First-principles data

Crystal & Space group & Functional & Bulk modulus [GPa] \\
\hline
BaMgAu$_{2}$In$_{2}$ & P$\bar{3}$m1 & PET-MAD-S 1.6 (machine-learned potential) & 59 \\